Compound & Space group & Case & Functional & Remark & Result \\
\hline
La2Pd6Al & R-3m & (0001) surface, 11.6 Å film & r²SCAN & - & mean nearest-neighbour distance 2.583 angstrom; separation of the film's two opposite outermost atomic planes 9.300 angstrom; minimum distance between any two atoms 2.456 angstrom \\
BiAg$_{5}$Mg$_{4}$ & P4/mmm & point defect Mn$_{\mathrm{Bi}}$, substituted fraction x = 1/4 & GGA-PBEsol & - & spin polarisation of the electronic states near the Fermi level -11.39 %; total spin magnetic moment of the cell 4.392 Bohr magnetons; maximum local spin moment 4.183 Bohr magnetons \\
Rb2KAu3Bi2 & R-3m, no. 166 & Te at the Bi position, 1 in 8 & GGA-PBEsol & - & calculated widest band gap in the vicinity of the Fermi level 0.538 eV; calculated energy gap between occupied and unoccupied states 0.000 eV \\
Zn$_{2}$CdS$_{2}$Te & P3m1 & neutral point defect Li$_{\mathrm{i}}$, cell size N$_{atoms}$ = 24 & r²SCAN & - & maximum host-atom displacement Δr$_{max}$ 0.136 angstrom \\
ordered Cd$_{0.25}$Hg$_{0.75}$Te (11$\bar{2}$0) surface & R3m & 11.5 Å thick film & HISS & - & calculated band gap 1.43 eV \\
distrontium cerate (1 0 0) surface & Pbam & 9.1 Å thick film & GGA-PBEsol & - & surface formation energy 1.13 J m-2 \\
Nb$_{2}$SnBaO$_{8}$ & C2/m & - & r²SCAN+rVV10 & - & formation energy per atom -2.71 eV atom⁻¹ \\
Ni$_{3}$Pt$_{2}$Fe$_{2}$ & I4/mmm & - & PBEsol+DMFT & - & calculated band gap 0.00 eV \\
GaPd$_{14}$Mn & P4/mmm & neutral point defect V$_{\mathrm{Pd}}$ (site 4 of 5), cell size N$_{atoms}$ = 32 & r²SCAN & - & electronic DOS in a window of about ±0.4 eV centered on the Fermi energy 1.038 states/eV per atom; spin polarisation of the electronic states near the Fermi level -7.70 %; maximum local spin moment 4.278 Bohr magnetons \\
Pu$_{4}$S$_{3}$OF$_{4}$ & I$\bar{4}$2m & - & r²SCAN & doubtful: it includes the strain energy of another functional's geometry & formation energy per atom -3.02 eV atom⁻¹ \\
GaHgZnAgS$_{2}$Se$_{2}$ & Cm & - & r²SCAN & - & V/N 23.8 Å^3/atom \\
LaNiSb & P63/mmc & (11-20) surface, 4.4 Å film & HSEsol & - & calculated direct band gap 0.684 eV \\
tugtupite (AlBeNa$_{4}$Si$_{4}$O$_{12}$Cl) & - & neutral point defect Si$_{\mathrm{i}}$, cell size N$_{atoms}$ = 46 & PBEsol+SOC & - & total spin magnetic moment of the cell 2 Bohr magnetons; maximum local spin moment 0.491 Bohr magnetons; maximum absolute site-resolved orbital moment m$_{orb}$ 0.001 Bohr magnetons \\
Hf4NbN4 & I4/m & - & r²SCAN & - & lattice parameter a 7.050 angstrom; c 4.551 angstrom; crystallographic density D$_{x}$ 12.67 g cm⁻³; mean nearest-neighbour distance 2.213 angstrom; minimum distance between any two atoms 2.208 angstrom \\
Zr$_{8}$C$_{3}$N$_{5}$ & Cm & neutral point defect V$_{\mathrm{N}}$ (site 4 of 5), cell size N$_{atoms}$ = 48 & GGA-PBEsol & doubtful & electronic DOS in a window of about ±0.4 eV centered on the Fermi energy 0.262 states/eV per atom \\
AlGaSc$_{2}$O$_{6}$ & R$\bar{3}$ & - & HSE & doubtful & average electron effective mass 1.77 mₑ \\
half-Heusler TiNiGe & F-43m & (110) surface, 5.9 Å film & GGA-PBEsol & - & work function φ 4.31 eV \\
RuY$_{6}$Sb$_{2}$ & P$\bar{6}$2m & - & HSE & - & electronic DOS in a window of about ±0.4 eV centered on the Fermi energy 0.754 states/eV per atom \\
Ca$_{6}$Si$_{2}$SO & C2/m & - & r²SCAN & - & Debye temperature Θ$_{D}$ from the average sound velocity 372.0 K \\
AlB2-type magnesium diboride & - & point defect Mo$_{\mathrm{Mg}}$, substituted fraction x = 1/8 & OFR2 & - & substitution energy E$_{sub}$ -0.55 eV \\
PtSbTe & P2$_{1}$3 & point defect Bi$_{\mathrm{Pt}}$, substituted fraction x = 1/8 & r²SCAN+SOC & doubtful: it includes the strain energy of another functional's geometry & substitution energy E$_{sub}$ 2.22 eV \\
BeCu2I4 & I-42m & (101) surface, 10.5 Å film & SG4 & doubtful: it includes the strain energy of another functional's geometry & surface formation energy 0.08 J m-2 \\
ZrPd2Al5 & I4/mmm & - & EAM (force field) & doubtful: it relaxed to a cell whose proportions differ from the given one's by over 8% & Hill-averaged shear modulus G$_{H}$ 24.10 GPa; aggregate Young's modulus Y (VRH) 66.60 GPa; C$_{11}$ 125.9 GPa; C$_{12}$ 94.19 GPa; C$_{13}$ 81.14 GPa; C$_{33}$ 98.42 GPa \\
WRu2 & C2/c & Hf substituting for W, 1 in 16 & r²SCAN+SOC & - & electronic DOS in a window of about ±0.4 eV centered on the Fermi energy 0.754 states/eV per atom \\